Calculations on 4-atom Mn cluster on the Ag(111) surface (unreacted with the surface) with RPBE (remark: the same calculation in r2SCAN+rVV10 missed its lab check) yield an energy of the heaped or upright form less the flat-lying form of 0.36 eV.
Calculations on Ti_4 on single-layer MoSe2 (unreacted with the surface) with HSE06+D3(BJ)//r2SCAN+rVV10 (remark: the same calculation in r2SCAN+rVV10 missed its lab check; rests on an intact structure that is metastable against reacting with the surface; the program warned about an electronic state) yield an energy of the heaped or upright form less the flat-lying form of 0.07 eV.
With HSE06+D3(BJ)//r2SCAN+rVV10, we obtain for a 4-atom Fe cluster on Si(111), with one CH3 on each top Si atom (unreacted with the surface) (remark: the same calculation in r2SCAN+rVV10 missed its lab check; may include a change of the surface itself; an atom lies within the surface; the lowest form lies wholly beneath the top layer; the two forms lie at unlike depths, so it's no preference of shape; the flat form isn't level) an energy of the heaped or upright form less the flat-lying form of 3.12 eV.
With r2SCAN+rVV10, we obtain for a 3-atom Bi cluster on 4H-SiC(0001), with one H on each top Si atom (unreacted with the surface) (remark: this method missed its lab check) an energy of the heaped or upright form less the flat-lying form of 0.10 eV.
Calculations on a 3-atom Mn cluster on monolayer MoTe2 (unreacted with the surface) with r2SCAN+rVV10 (remark: this method missed its lab check; an atom lies within the surface; rests on an intact structure that is metastable against reacting with the surface; its magnetic state differs between methods) yield an energy of the heaped or upright form less the flat-lying form of 0.61 eV.
With r2SCAN+rVV10, we obtain for a 6-atom magnesium cluster on the bare (110) surface of rutile TiO2 (unreacted with the surface) (remark: this method missed its lab check; a larger cell may hold a lower, longer shape; rests on an intact structure that is metastable against reacting with the surface; depends on the slab's thickness) an energy of the heaped or upright form less the flat-lying form of 0.20 eV.
With rev-vdW-DF2, we obtain for the m-WO3(001)-supported Cu_2 cluster (bare support) (unreacted with the surface) (remark: the same calculation in r2SCAN+rVV10 missed its lab check; the two forms lie at unlike depths, so it's no preference of shape) an energy of the heaped or upright form less the flat-lying form of 1.58 eV.
With PBEsol, we obtain for supported Nb_4 cluster on bare β-phase Si3N4(0001) (unreacted with the surface) (remark: the same calculation in r2SCAN+rVV10 missed its lab check; an atom lies within the surface; the surface is metastable, as it has a lower form) an energy of the heaped or upright form less the flat-lying form of -0.97 eV.
Calculations on an adsorbed Bi2 cluster on the basal plane of monolayer 1T-PtSe2 (unreacted with the surface) with HSE06+D3(BJ)//r2SCAN+rVV10 (remark: the same calculation in r2SCAN+rVV10 missed its lab check) yield an energy of the heaped or upright form less the flat-lying form of 0.41 eV.
Calculations on a 4-atom Bi cluster on the bare GaAs(110) surface (unreacted with the surface) with r2SCAN+rVV10 (remark: this method missed its lab check) yield an energy of the heaped or upright form less the flat-lying form of 0.76 eV.
With r2SCAN+rVV10, we obtain for 6-atom Re cluster on the Pt(111) surface (unreacted with the surface) (remark: this method missed its lab check; the program warned about an electronic state) an energy of the heaped or upright form less the flat-lying form of 0.22 eV.
With HSE06+D3(BJ)//r2SCAN+rVV10, we obtain for a 2-atom Sb cluster on bare InP(110) (unreacted with the surface) (remark: the same calculation in r2SCAN+rVV10 missed its lab check) an energy of the heaped or upright form less the flat-lying form of 1.01 eV.
With r2SCAN+rVV10, we obtain for Sn_6/Ge(100)-p(2×2), clean, asymmetric dimers (unreacted with the surface) (remark: this method missed its lab check; may include a change of the surface itself; a larger cell may hold a lower, longer shape; rests on an intact structure that is metastable against reacting with the surface; the flat form isn't level) an energy of the heaped or upright form less the flat-lying form of 0.43 eV.
Calculations on a 5-atom molybdenum nucleus on the clean α-MoO3(010) surface (unreacted with the surface) with r2SCAN+rVV10 (remark: this method missed its lab check; an atom lies within the surface; a larger cell may hold a lower, longer shape) yield an energy of the heaped or upright form less the flat-lying form of -0.35 eV.
With r2SCAN+rVV10, we obtain for a 4-atom In cluster on bare NiAl(110) (unreacted with the surface) (remark: this method missed its lab check) an energy of the heaped or upright form less the flat-lying form of 0.67 eV.
Calculations on an adsorbed Mg5 cluster on the basal plane of monolayer 1T-HfS2 (unreacted with the surface) with r2SCAN+rVV10 (remark: this method missed its lab check; the flat form isn't level) yield an energy of the heaped or upright form less the flat-lying form of -0.43 eV.